DFT results

Task: estimate the band alignment (HSE06, as a correction to r²SCAN+rVV10) result for the (01-12) surface of ilmenite CdTiO3 (R-3) (against: CdTe).
Answer: HSE06 CBO vs. CdTe 1.48 eV, HSE06 VBO for holes coming from CdTe 1.59 eV and minimum band offset relative to CdTe (HSE06) 1.48 eV

Task: estimate the band alignment (HSE06, as a correction to r²SCAN+rVV10) result for the (001) surface of RbAu(SeO4)2 (C2/m) (against: CdTe).
Answer: HSE06 CBO vs. CdTe 0.08 eV, HSE06 VBO for holes coming from CdTe 1.47 eV and minimum band offset relative to CdTe (HSE06) 0.08 eV

Task: estimate the band alignment (HSE06, as a correction to r²SCAN+rVV10) result for the (101̄4) facet of ScAlB₂O₆ (R3̄) (against: CdTe).
Answer: HSE06 CBO vs. CdTe 1.95 eV, HSE06 VBO for holes coming from CdTe 2.95 eV and minimum band offset relative to CdTe (HSE06) 1.95 eV